DFT-HSE06 predicts that N_Si in Si (charge 0, spin 1/2, about C3v symmetry, nucleus: Si with 4 Si at 2.35 to 2.36 Å, 5.83 Å from the atom with the most spin, mean of 3 alike) (remark: the isotropic part lacks core polarization) has an isotropic ²⁹Si hyperfine coupling a of -17.7 MHz and an axial ²⁹Si hyperfine coupling b (A∥ = a + 2b) of -1.98 MHz.

PBEsol on HSE06 geometries gives the Ge_Si–H_i complex in beta-Si3N4 (charge 0, spin 1/2, about Cs symmetry, nucleus: Si with 4 N at 1.71 to 1.74 Å, 2.91 Å from the atom with the most spin, mean of 2 alike) (remark: this charge is never the stable one; the isotropic part lacks core polarization) an isotropic ²⁹Si hyperfine coupling a of 4.25 MHz and an axial ²⁹Si hyperfine coupling b (A∥ = a + 2b) of -0.48 MHz.

r²SCAN on HSE06 geometries predicts that the H_i–H_i complex in 4H-SiC (4H polytype, charge -1, spin 1/2, about C1 symmetry, nucleus: Si with 4 C at 1.88 to 1.89 Å, 3.95 Å from the atom with the most spin) (remark: this charge is never the stable one; the isotropic part lacks core polarization) has an isotropic ²⁹Si hyperfine coupling a of -29.7 MHz and an axial ²⁹Si hyperfine coupling b (A∥ = a + 2b) of -3.61 MHz.

PBEsol on HSE06 geometries predicts that P_Si in low quartz (SiO2) (charge 0, spin 1/2, about C2 symmetry, nucleus: Si with 4 O at 1.61 to 1.62 Å, 3.02 Å from the atom with the most spin, mean of 2 alike) (remark: this charge is never the stable one; the isotropic part lacks core polarization) has an isotropic ²⁹Si hyperfine coupling a of 0.60 MHz and an axial ²⁹Si hyperfine coupling b (A∥ = a + 2b) of -1.11 MHz.

DD-PBE0 on HSE06 geometries gives the v_O–v_O complex in sinoite (Si2N2O) (charge -1, spin 1/2, about Cs symmetry, nucleus: Si with 3 N at 1.76 to 1.83 Å and 1 Si at 2.44 Å, with the most spin, mean of 2 alike) (remark: the isotropic part lacks core polarization) an isotropic ²⁹Si hyperfine coupling a of 9.40 MHz and an axial ²⁹Si hyperfine coupling b (A∥ = a + 2b) of -10.1 MHz.